With MACE-MPA-0+D3(BJ) (machine-learned potential), we obtain for Th₂NAsO in Cm, no. 8 an energy of formation of -2.40 eV per atom. With DFT-HSE06, we obtain for PdP₂ in Pa-3, no. 205 a calculated band gap of 0.36 eV. In experiments on PdP2 (C2/c), the band gap is 0.65 eV. With DFT-PBEsol, we obtain for HfPtCuIn in F-43m, no. 216 an energy of formation of -0.58 eV per atom. Calculations on V₃FeAl₂C₂ in P3m1, no. 156 (+1% biaxial strain in the (0001) plane) with DFT-PBEsol yield a volume of 11.6 Å³ per atom. With DFT-HSE06, we obtain for ordered Mg₀.₅Zn₀.₅Se₀.₇₅Te₀.₂₅ in P3m1, no. 156 (on the lattice of Cd2Zn2Se3Te) a calculated smallest direct gap of 1.609 eV. With SevenNet-0+D3(BJ) (machine-learned potential), we obtain for C2H9N4O4Sb in Cc an energy of formation of -0.73 eV per atom. With PBEsol+DMFT, we obtain for Ir5CoAl4 in P4/mmm (+0.5% biaxial strain in the (001) plane) a largest lasting moment of a d shell in the paramagnet of 1.821 μB and a largest instantaneous moment of a d shell of 2.008 μB. Calculations on Ti₃Co₄ in I4/mmm, no. 139 with DFT-r2SCAN yield a net moment of 0.73 μB per atom.